Simulation summary

compound; symmetry; system; functional; lattice thermal conductivity along c at 300 K by the Boltzmann equation in HSE06 [W/(m K)]
Ca3WO6; P21/c; temperature: 300; DFT-HSE06; 2.48
rhombohedral ScRh(BO3)2; R-3, No. 148; temperature: 300; DFT-HSE06; 21.10
trigonal ZnBe2V2O8; P-3, No. 147; temperature: 300; DFT-HSE06; 5.20
rhombohedral K6NaCaSc(CN2)6; R3m, No. 160; temperature: 300; DFT-HSE06; 0.67